DFT results

PW91 run on zirconium monogermanide (ZrGe), (10-10) thin film, thickness ≈ 10 Å, Si substituted for the outermost Ge (remark: doubtful) finished: density of states within about 0.2 eV of the Fermi level = 0.304 states/eV per atom
r2SCAN meta-GGA run on CuAl5, (001) thin film, ~13 Å thick ({111} of the parent cubic lattice) finished: density of states within about 0.2 eV of the Fermi level = 0.345 states/eV per atom
DFT (PBE) run on RuCuAl4(11-20) (R-3m, No. 166), 8.2 Å thick layer finished: density of states within about 0.2 eV of the Fermi level = 0.471 states/eV per atom
revPBE run on fluorite-type PtAl2 (Fm-3m), (111) surface, 13.6 Å film (remark: doubtful) finished: density of states within about 0.2 eV of the Fermi level = 0.453 states/eV per atom